Calculated properties

SiH2I adsorbed on Si-terminated NbSi2(10-12) precovered with 13.7 Si per nm², 1.53 nm² cell
functional: optB88-vdW//rev-vdW-DF2
remark: the same calculation in rev-vdW-DF2 missed its lab check on clean surfaces; the layer has a lower arrangement that the search missed
formation energy (against SiH4(g), HI(g) and H2(g)): -1.70 eV

wurtzite GaN in P63mc, Ca on Ga's site next to Mg on Ga's site, charge 0, spin 1, about C1 symmetry, nucleus: Mg with 4 N at 2.00 to 2.09 Å, part of the defect, 2.09 Å from the atom with the most spin
functional: DD-PBE0 on HSE06 geometries
quadrupole coupling eQVzz/h of ²⁵Mg: 11.0 MHz
net spin on the atom (in its Voronoi cell): 0.001 electrons

substitutional gallium (Ga_Hf) near the interface in an amorphous HfO2-on-InGaZnO4 stack, both layers amorphous, 7-coordinated site (all O) in amorphous HfO2, 5.9 Å away from interface 2
functional: HSE
remark: one site in one model; this method missed its lab check
isotropic O-17 hyperfine coupling of the atom with the most spin (charge state 0): -70.3 MHz

amorphous SiO2 surface model (OH coverage = 4.1 nm⁻²), band of the antisymmetric Si-O stretch of O bonded to C and Si (mixed with the O-C stretch of CH3 bonded to O; one mode per cell) at the reacting site after the step O-H* + Si(nPr)(OMe)3 → O-Si(OMe)3* + C3H8, lateral cell size 1.5 nm²
functional: GGA-PBEsol
remark: such values missed their lab check in r2SCAN+rVV10; one small patch, and a learned potential made the glass; the product may have lower forms
harmonic wavenumber: 855 cm-1

bare (100) surface of MgO, etch step *Mg + *OH + HBr(g) → *Mg-Br + H2O(g) (HBr turning OH into H2O; once the site has reacted with 1 HBr), periodic slab with a lateral area of 1.41 nm²
functional: rev-vdW-DF2//r2SCAN+rVV10
remark: not checked against measurements; a barrierless path may exist; a higher saddle may lie on the way; includes a rearrangement after desorption
overall barrier (largest rise from any state to a later one, desorption included): 1.20 eV

the reaction SiH2I2* → SiH2I* + I* on Si-terminated CoSi2(111) precovered with 3.4 acac per nm², 1.49 nm² cell, acac: acetylacetonate
functional: harmonic transition-state theory on RPBE//rev-vdW-DF2
remark: the layer has a lower arrangement that the search missed; the surface itself rearranges; counts from the reactant's rearranged layer; the top may be too high, as its layer is in a higher form than the reactant's; the barrier may be too low, as DFT didn't follow the whole path; a lower path may have been missed
log10 of the reaction probability per collision from the gas (300 °C, if the layer doesn't block it): -30.3

dissociation of adsorbed Ru(dmbd)(CO)3 into adsorbed Ru(CO)3 and adsorbed dmbd on Ru(10-15) carrying 5.9 preadsorbed CO per nm², 1.69 nm² cell, dmbd: 2,3-dimethylbutadiene
functional: harmonic transition-state theory on optB88-vdW//rev-vdW-DF2
remark: the same calculation in rev-vdW-DF2 missed its lab check on clean surfaces' barriers; no saddle was found on the path; may be too fast, as any rise to the separated fragments isn't counted
log10 of the forward rate constant in s⁻¹ (200 °C): 4.0
log10 of the forward rate constant in s⁻¹ (300 °C): 5.9
log10 of the forward rate constant in s⁻¹ (400 °C): 7.3

near-interfacial As vacancy in the Al2O3/GaAs(001) heterostructure (Ga-terminated substrate), GaAs side of interface 1 (upper cation-terminated (001) face, against Al2O3), 4.7 Å deep, coordinated by 4 Ga
functional: TASK
remark: one site in one model; the defect moves or rebonds away from this site; the same calculation in HSE06 missed its lab check
transition level above valence band of GaAs (-1/-3): 0.77 eV

NaCl-type MgO with 4 Zn substituted for Mg per 16 formula units, one quasi-random cell, stress-free, space group Fmm2, pseudocubic axes a ≤ b ≤ c
functional: LDA
remark: the same calculation in r2SCAN+rVV10 missed its lab check
soft-mode frequency along a: 395 cm-1
soft-mode frequency along b: 395 cm-1
soft-mode frequency along c: 372 cm-1
soft-mode share of the ionic permittivity along a: 0.28
soft-mode share of the ionic permittivity along b: 0.28
soft-mode share of the ionic permittivity along c: 0.13

SiF4 on the Si-terminated (110) surface of Mo3Si precovered with 14.8 F/nm², simulation cell of 1.35 nm² in the surface plane
functional: optB88-vdW//rev-vdW-DF2
remark: the same calculation in rev-vdW-DF2 missed its lab check on clean surfaces; the surface itself rearranges; the layer rearranges into a lower form than its reference; may include a further rebuilding of the surface
adsorption energy (negative if bound): -0.33 eV
change in adsorption energy from the clean surface (positive if weaker): -0.04 eV

a rearranged form of bare β-Ga2O3(010), after adsorbing 10.2 HCl per nm², 1.37 nm² cell
functional: r2SCAN+rVV10
remark: a rebuilt layer, which a real surface needn't reach
mean Bader charge (added H bonded to 1 O): 0.62 e
mean H-O bond length (added H bonded to 1 O): 0.983 Å

Sn(NMe2)4 adsorbed on hydroxylated monoclinic HfO2(001), with 7.6 bridging OH per nm², coverage 0.95 per nm², reacted: SnC8H25N4 (with H from the surface, on Hf and O)
functional: HSE06-D3//r2SCAN+rVV10
remark: not checked against measurements; other products may be lower
reactive adsorption energy from the gas (negative if exothermic): -2.46 eV

reaction Ti(C6H6)2* → Ti(cyclo[CCHCHCHCHCH])(C6H6)* + H* on Si-terminated C54-TiSi2(111) precovered with 5.5 I per nm², simulation cell of 1.82 nm² in the surface plane
functional: RPBE//rev-vdW-DF2
remark: the barrier may be too low, as DFT didn't follow the whole path; the reactant is unbound in this method, so this means little
activation barrier from the adsorbed reactant: 1.73 eV

a-In–Ga–Zn–O with cation ratio In:Ga:Zn = 3:1:2, O atom (neighbours Zn at 1.98 Å (which has 4 O), Zn at 1.99 Å (5 O), In at 2.12 Å (6 O), In at 2.26 Å (5 O)), non-defective cell, melt-quench realization 6, spectrum broadened by 1 eV, photon energies calibrated using the experimental ZnO peak
functional: r2SCAN with half a core hole
remark: not checked against measurements; a learned potential made the glass
peak cross-section of the O K-edge absorption (1st of 3 peaks): 1.17 Mb
peak cross-section of the O K-edge absorption (2nd of 3 peaks): 0.97 Mb
peak cross-section of the O K-edge absorption (3rd of 3 peaks): 0.46 Mb

pristine (0001) facet of Co, ordered monolayer of the alcohol C12H26O (R-OH → RO* + ½ H2, R = dodecyl)
functional: optB88-vdW on rev-vdW-DF2 geometries
remark: this kind of calculation missed its lab check
packing density with the lowest energy per molecule (out of 3.81, 4.76 and 5.44): 4.76 molecules/nm²

SiH3(NMe2) adsorbed on β-Si3N4(0001) with 6.0 Si-H and 6.0 NH per nm², molecular adsorption, coverage 0.67 nm⁻²
functional: r2SCAN+rVV10
deformation energy of the surface: 0.01 eV
deformation energy of the adsorbate: 0.01 eV
interaction energy of the deformed adsorbate and surface: -0.50 eV
nonlocal dispersion term of the adsorption energy: -0.28 eV

cation-anion co-doped m-HfO2 (P21/c), Al on 3.12% of cation sites, H on 1.56% of anion sites, fully relaxed, single Hf31AlO63H SQS
functional: HSE
mean static permittivity (at fixed strain): 16.6
lowest principal static permittivity (at fixed strain): 14.1
middle principal static permittivity (at fixed strain): 17.2
highest principal static permittivity (at fixed strain): 18.6

bare C-type (bixbyite) Y2O3(111), etch step CH3Cl(g) → CH3 (on 1 O) + Cl (on 3 Y) (CH3Cl breaking its C-Cl bond), periodic slab with a lateral area of 1.94 nm²
functional: transition-state theory on r2SCAN+rVV10
remark: not checked against measurements; a lower path may exist
log10 of the rate of crossing the barrier in s⁻¹ (from the gas at 1 Torr, per free site, 250 °C): -2.3
log10 of the rate of crossing the barrier in s⁻¹ (from the gas at 1 Torr, per free site, 600 °C): -0.1
log10 of the rate constant of crossing the barrier in s⁻¹ (from the adsorbed state, 25 °C): -10.2
log10 of the rate constant of crossing the barrier in s⁻¹ (from the adsorbed state, 250 °C): -0.4
log10 of the rate constant of crossing the barrier in s⁻¹ (from the adsorbed state, 600 °C): 4.9

a-In–Ga–Zn–O with cation ratio In:Ga:Zn = 2:1:2, Zn atom (neighbours O at 1.90, 1.94 and 2.06 Å; H at 1.60 Å; nearest metal Ga at 2.93 Å; 1.6 Å from the defect) at interstitial H (charge -1; as H on metal; nearest metals Zn at 1.6 Å, Ga at 1.8 Å, In at 2.8 Å, In at 3.1 Å and In at 3.3 Å)
functional: HSE06 ΔSCF on r2SCAN geometries
remark: not checked against measurements; a learned potential made the glass; usually not the lowest form at this charge; without the cell's charged background, about 0.2 eV higher per unit of positive charge
core-level Zn 2p binding-energy shift (relative to its element's mean in the defect-free film): -0.14 eV

zinc blende indium phosphide, cadmium–cadmium defect pair (Cd_In–Cd_In), charge -1, spin 1/2, about C2v symmetry, nucleus: In with 4 P at 2.55 to 2.56 Å, 10.54 Å from the atom with the most spin, mean of 2 alike
functional: HSE
remark: probably depends on the cell's size
net spin on the atom (in its Voronoi cell): 0.002 electrons
net s spin on the atom (in its PAW sphere): -0.001 electrons
net p spin on the atom (in its PAW sphere): 0.003 electrons
net d spin on the atom (in its PAW sphere): 0.002 electrons

subsurface O interstitial in Si-terminated h-MoSi2(10-11), 1.4 O nm⁻², minimum-energy site for 2.15 Å ≤ depth ≤ 4.3 Å
functional: r2SCAN+rVV10 on rescaled rev-vdW-DF2 geometries
remark: the same calculation in rev-vdW-DF2 missed its lab check on pure metals
absorption energy (O taken from gaseous H2O minus H2, negative if exothermic): 2.38 eV
energy relative to O on the surface: 3.52 eV

transition state of the gas-phase protolysis Ni(CH2CHCH2)Cp + HBr → Ni(CH2CHCH2)Br + CpH, singlet PES
functional: ωB97X-D3(BJ)
H-C distance (forming bond): 1.31 Å
H-C Mayer bond order (forming bond): 0.52

diamond (carbon), magnesium–sulfur defect pair (Mg_C–S_C), charge -1, spin 1/2, about Cs symmetry, nucleus: S with 3 C at 1.71 to 1.84 Å and 1 Mg at 2.12 Å, part of the defect and with the most spin
functional: HSE
remark: this charge is never the stable one; probably depends on the cell's size; the sign means little, as η is near 1
quadrupole coupling eQVzz/h of ³³S: -24.7 MHz
field-gradient asymmetry η: 0.95

amorphous Ga-Zn oxide (Ga:Zn = 5:1), O vacancy with one H 2.3 Å away (charge 0; as H on metal; the missing O was bonded to 3 Ga; the metals nearest to the vacant site are Ga at 1.6 Å, Ga at 1.7 Å, Ga at 1.9 Å, Zn at 3.2 Å and Ga at 3.3 Å)
functional: HSE
remark: not checked against measurements; a learned potential made the glass
energy relative to the mean of the two neighbouring charge states (positive if this form is never stable): 0.93 eV

zinc blende aluminum arsenide in F-43m, oxygen–silicon defect pair (O_As–Si_Al), ground-state structure at each charge state q
functional: r²SCAN
remark: not checked against measurements
lowest principal value of the elastic dipole (positive if it expands the crystal) (charge +1, Fermi level at the valence band top): -17.0 eV
middle principal value of the elastic dipole (positive if it expands the crystal) (charge +1, Fermi level at the valence band top): -17.0 eV
highest principal value of the elastic dipole (positive if it expands the crystal) (charge +1, Fermi level at the valence band top): 0.7 eV

4H-silicon carbide, osmium incorporated on the silicon sublattice, 4H, charge state -1, S = 1/2, hexagonal Si site, approximately Cs symmetry
functional: DD-PBE0 on HSE06 geometries
net spin on all the C atoms: 0.32 electrons
net spin on all the Os atoms: 0.35 electrons
net spin on all the Si atoms: 0.33 electrons

w-aluminum nitride, titanium–hydrogen defect pair (Ti_Al–H_i), charge -1, Cs symmetry, local vibrational mode: the highest of 3, mainly a stretch of Ti-H
functional: RPBE at r2SCAN's lattice
harmonic wavenumber: 1809 cm-1

bixbyite In2O3 in Ia-3, Pt on In's site, S6-symmetric In site, charge +2, 1 unpaired electron, no free-carrier scattering, 1e20 defects/cm³, 300 K, relaxation-time approximation
functional: HSE06 (partly with r2SCAN force constants) + T-matrix and Boltzmann transport
remark: the same calculation in r2SCAN missed its lab check on dopants that give free carriers; the defect's scattering is probably a little low; leaves out scattering by the defect's spin or reorientation
phonon frequency (below which 50% of the heat is carried): 1.4 THz
phonon mean free path (below which 50% of the heat is carried): 120 nm

decomposition of chemisorbed or physisorbed Hf(NH2)F4 to surface-bound Hf(NH2)F3 and F on Hf/N-terminated HfN(100)
functional: harmonic transition-state theory on rev-vdW-DF2
remark: this method missed its lab check on barriers
log10 of the forward rate constant in s⁻¹ (200 °C): -1.6
log10 of the forward rate constant in s⁻¹ (300 °C): 0.9
log10 of the forward rate constant in s⁻¹ (400 °C): 2.7
log10 of the backward rate constant in s⁻¹ (300 °C, per site at unit coverages): 5.2

Y-substituted polar orthorhombic HfO2 with Y on 6.25% of cation sites and 1.56% of the O sites vacant to compensate it, ε = +3% (biaxial), (001) film, Hf30Y2O63 SQS supercell, uniform P reversal, oxygen moving across the cation planes via a Pbcm structure
functional: HSE06 on r2SCAN+rVV10 geometries
remark: not checked against measurements
switching barrier: 209.9 meV per formula unit

Ta5N6 in P6_3/mcm, C trapped at a vacancy of Ta, the lowest of the inequivalent Ta sites, C next to 1 N, host N/Ta displaced off the lattice sites, including the vacancy's formation, C taken from diamond, removed Ta referred to the pure element
functional: RPBE on rescaled r2SCAN geometries
remark: not checked against measurements; the real crystal is probably full of vacancies, unlike this ideal one; a site further from the vacancy may bind it more
solution energy (without zero-point energy): 3.68 eV

tetragonal (P42/nmc) Hf0.5Zr0.5O2 with La on 12.5% of the cation sites and F on 6.25% of the anion sites, stress-free, one quasi-random Hf14Zr14La4O60F4 cell
functional: HSE
remark: not checked against measurements; the tetragonal cell is distorted, and is tetragonal only on average
theoretical band gap (counting any defect levels): 5.74 eV